* RbBrF2 (R-3m, no. 166), -2.25% (0001) biaxial strain, out-of-plane dimension fixed: PBEsol static dielectric constant 5.1
* NbSbP2O10 (P4mm), -1.6% biaxial strain in the (001) plane: r2SCAN static dielectric constant 10.6
* Pd2ZrO6 (P-31m, no. 162), uniaxially strained by +1% along [1-100], zero transverse strain: r2SCAN static dielectric constant 23.9
* Sr4LiB3N6 (Im-3m, no. 229): LDA static dielectric constant 24.2